{"compound": "Ba3N", "space_group": "P63/mcm", "system": "[0001] axis strained uniaxially by +0.5%", "method": "PBE+D3", "density of states within about 0.2 eV of the Fermi level [states/eV per atom]": 0.715, "energy relative to the unstrained cell [meV/atom]": 0.213, "uniaxial stress, positive in tension [GPa]": 0.257}
{"compound": "MoSiC2", "space_group": "P63mc", "system": "-1% isotropic strain within the (0001) plane", "method": "PW91", "density of states within about 0.2 eV of the Fermi level [states/eV per atom]": 0.379, "energy relative to the unstrained cell [meV/atom]": 3.459, "mean in-plane stress, positive in tension [GPa]": -4.624}
{"compound": "TlAuSe", "space_group": "P4/mmm", "system": "under 15 GPa", "method": "GGA-PBEsol", "density of states within about 0.2 eV of the Fermi level [states/eV per atom]": 0.380}
{"compound": "WReSe2Te2", "space_group": "P3m1", "method": "rev-vdW-DF2", "density of states within about 0.2 eV of the Fermi level [states/eV per atom]": 0.609}